DFT results

DFT-PBEsol run on V5B2As(001) (space group I4/mcm) finished: work function φ = 4.48 eV
r2SCAN+U run on MnFe3O2(PO4)2 (space group P-1) finished: modulus of elasticity in shear = 62 GPa, Young modulus = 159 GPa